{"formula": "LaPdAgSn2", "sg": "P4/nmm", "xc": "r²SCAN", "colour CIELAB (L*)": 75, "colour CIELAB (a*)": 1, "colour CIELAB (b*)": 6, "colour CIELAB (C*)": 6}